Ce3NdPm2N6 (C2/m)
functional: r²SCAN
nearest neighbours (Ce–N): 2.50 Å
nearest neighbours (Pm–N): 2.57 Å
nearest neighbours (Nd–N): 2.59 Å

Sr5Pd2In (I4/mcm)
functional: r²SCAN
nearest neighbours (Pd–Pd): 2.82 Å
nearest neighbours (Sr–Pd): 3.23 Å
nearest neighbours (Sr–In): 3.57 Å

Li4ZnH6 (Cc)
functional: r²SCAN
nearest neighbours (Zn–H): 1.61 Å
nearest neighbours (Li–H): 1.87 Å

Y3Mg3Au2Zn (P-62m)
functional: r²SCAN
nearest neighbours (Mg–Zn): 2.75 Å
nearest neighbours (Mg–Au): 2.94 Å
nearest neighbours (Y–Au): 3.06 Å